r²SCAN run on Ti on Hf's site in a stack of amorphous HfO2 between TiN(001) electrodes, 8.7 Å from the electrode's outer plane at interface 2, in the amorphous HfO2, at a site bonded to 6 O, 8.6×10¹³ per cm² (remark: one site in one model) finished: defect charge state q at the Fermi level of the electrode = -1 e, ΔN_Bader of the electrode due to the defect (positive for electrons gained) = -0.43, atoms-in-molecules (AIM) net charge on the titanium atom = 2.05 e, d_min of the Ti atom (bond to O) = 1.940 Å